DFT results

AsGaIn₃Sb₃ in Pmm2; r2SCAN; atomic volume: 31.8 Å³ per atom
O₁₂Sb₃Sn₂Ta in P1; PBEsol; atomic volume: 12.8 Å³ per atom
V2AlC MAX phase in P63/mmc; r2SCAN; atomic volume: 11.8 Å³ per atom
AlAsS₃Sc₃ in Immm; r2SCAN; atomic volume: 18.4 Å³ per atom